First-principles data

compound & system & functional & remark & shift in adsorption energy vs. the clean surface (positive if weaker) [eV] \\
\hline
Ru(dmpd)2 adsorbed on Ru(10-15) precovered with 5.9 NH per nm² & 1.69 nm² cell, dmpd: 2,4-dimethylpentadienyl & r2SCAN+rVV10//rev-vdW-DF2 & the same calculation in rev-vdW-DF2 missed its lab check on clean surfaces; the layer rearranges into a higher form than its reference, and a lower one may exist; an adsorbed state may be short-lived; the search may have missed a lower arrangement of the layer & 3.14 \\